DFT results

Calculations on the (010) surface of Cd4HgS3Te2 (space group Cm) (8.6 Å film) with HSE06 yield an E_vac − E_VBM of 6.08 eV. Calculations on a (010) slab of ScNb2O6 (space group P21/c) (9.5 Å thick film) with PBEsol yield an E_vac − E_VBM of 4.63 eV. Calculations on a (010) slab of NaO (space group Immm) (9.7 Å thick film) with r2SCAN yield an E_vac − E_VBM of 4.01 eV. With PBEsol, we obtain for the (010) surface of Y2ScN3 (space group Immm) (7.1 Å film) an E_vac − E_VBM of 3.26 eV.